DFT results

La3Pd4Zn2 in #12 / DFT (r2SCAN) / hyperbolic spectral bandwidth Δ(ħω) 0.00 eV / avg. Im ε_inter for λ from 800 to 2500 nm 38
Zr11Ni4Au9 in #65 / DFT (r2SCAN) / density of states at the Fermi level 0.50 per eV per atom